1. Ag2RbPS4 (space group I-42m, no. 121): r2SCAN meta-GGA E_form -0.61 eV atom⁻¹
2. SbNbO4 (space group Cmc21): optB86b-vdW (remark: doubtful: it includes the strain energy of another functional's geometry) E_form -2.18 eV atom⁻¹
3. Na2MgHfTe4 (space group P2/m, no. 10): PET-OMAD-S (machine-learned potential) E_form -0.87 eV atom⁻¹
4. Cd2ZnS2Te (space group I-4m2): HSE06 hybrid DFT E_form -0.72 eV atom⁻¹
5. MoNi2Al (space group P6_3/mmc, no. 194): SCAN (remark: doubtful: it includes the strain energy of another functional's geometry) E_form -0.24 eV atom⁻¹
6. silver zinc phosphate (space group I-4, no. 82): HSE06 hybrid DFT E_form -1.75 eV atom⁻¹
7. Zn2TeS (space group P1, no. 1): HSE06+D3(BJ) E_form -0.63 eV atom⁻¹
8. Ir4Ga3Al (space group P4/mmm, no. 123): DFT (PBEsol) E_form -0.53 eV atom⁻¹
9. CoNi3In4 (space group Im-3m, no. 229): r²SCAN+rVV10 E_form -0.08 eV atom⁻¹
10. Rb3Sc2AlSb3H3 (space group R3, no. 146): PET-MAD-S 1.6+D3(BJ) (machine-learned potential) E_form -0.56 eV atom⁻¹
11. PtSe (space group P4_2/mmc, no. 131): DFT-LDA E_form -0.24 eV atom⁻¹
12. La4Ni3PtZn2 (space group Cm, no. 8): AM05 (remark: doubtful: it includes the strain energy of another functional's geometry) E_form -0.47 eV atom⁻¹
13. LaTaSbO (space group P4/nmm, no. 129): HSE06 hybrid DFT E_form -1.79 eV atom⁻¹
14. K4SiCN4 (space group C2/m, no. 12): r²SCAN+D4 (remark: doubtful: it includes the strain energy of another functional's geometry) E_form -0.41 eV atom⁻¹
15. Mg4HgO5 (space group I4/m, no. 87): r2SCAN meta-GGA E_form -2.32 eV atom⁻¹
16. V5Pb (space group Cmmm): RPA@r²SCAN E_form 0.10 eV atom⁻¹
17. Hf3SSe2Te3 (space group P3m1, no. 156): HSE06+D3(BJ) E_form -1.30 eV atom⁻¹
18. HfTi3Al2 (space group P-3m1, no. 164): HSE06 hybrid DFT (remark: doubtful: it includes the strain energy of another functional's geometry) E_form -0.33 eV atom⁻¹
19. TiNbGaC (space group P-3m1): DFT (PBEsol) E_form -0.73 eV atom⁻¹
20. Na3BiS4 (space group I-42m, no. 121): rev-vdW-DF2 E_form -0.70 eV atom⁻¹
21. LaRhNiP2 (space group I-4m2): HSE06 hybrid DFT E_form -1.14 eV atom⁻¹
22. Nb6PtSn (space group Pm-3): DFT-LDA E_form -0.29 eV atom⁻¹
23. MgCd4S5 (space group I-4m2, no. 119): r2SCAN meta-GGA E_form -0.97 eV atom⁻¹
24. CaMgSe2 (space group R-3m, no. 166): AM05 E_form -1.68 eV atom⁻¹